First-principles data

When the reaction Cu(hfac)2* → Cu(hfac)* + hfac* on Al-terminated θ-CuAl2(001) precovered with 21.9 Cu per nm² (1.83 nm² cell, hfac: hexafluoroacetylacetonate) is calculated with harmonic transition-state theory on optB88-vdW//rev-vdW-DF2 (remark: the same calculation in rev-vdW-DF2 missed its lab check on clean surfaces' barriers; the surface itself rearranges; counts from the reactant's rearranged layer; the layer is metastable; only an estimate, as no saddle converged; may be too fast, as any rise to the separated fragments isn't counted), the log10 of the reaction probability per collision from the gas (300 °C) is 0.0. We ran r2SCAN on PBEsol geometries on randomly placed Sn atoms on Si sites in CoSi2 in Fm-3m, No. 225 (5.8 per 100 lattice sites, or 9% of the Si sites) and found that its rough share of the projected density of states at the Fermi level (on Co) is 76 %, its rough share of the projected density of states at the Fermi level (on Si) is 19 % and its rough share of the projected density of states at the Fermi level (on Sn) is 5 %. We ran LAK on r2SCAN geometries on a Ga atom (bonded to 4 O; 2.69 Å from the defect) at interstitial H (charge -1; as a hydroxyl; nearest metals Ga at 2.4 Å, Ga at 2.4 Å, Ga at 2.7 Å, Zn at 2.8 Å and Ga at 3.1 Å) in amorphous Ga-Zn oxide (Ga:Zn = 2:1) (remark: such values missed their lab check; a learned potential made the glass; metals trap two of the electrons; includes a lasting rearrangement of the glass) and found that its quadrupole coupling C_Q of ⁷¹Ga is 9.3 MHz. When the band of the Si-F stretch of F bonded to Si (the higher in wavenumber of 2 such; one mode per cell) at the reacting site before the step F* + SiF3* → SiF4 (earlier: SiF4 dissociates at its bond to F) on clean Ru(0001) surface (1.0 nm² cell) is calculated with DFT (PBEsol) (remark: such values missed their lab check in r2SCAN+rVV10), the harmonic wavenumber is 886 cm-1.